formula; symmetry; system; method; V/N [Å3/atom]
Hg2Be2Se3Te; #160; -; r2SCAN meta-GGA; 24.3
SnCd2Te2Se2; #3; at 6 GPa; GGA-PBEsol; 27.0
SbNO; #9; -0.5% biaxial strain in the (001) plane; r2SCAN meta-GGA; 20.1
Ga4MoV3Hf4; #121; -; r2SCAN meta-GGA; 16.8
Rh4Ni; I4/m; at 2.5 GPa; HSE06 hybrid DFT; 12.8
Sr3AsBi; #59; -; SevenNet-0 (machine-learned potential); 37.3
ZnMgO2; #156; +4.5% uniaxial strain along [0001]; MACE-MPA-0 (machine-learned potential); 12.5
PbIrF6; R-3; -; vdW-DF-cx; 14.7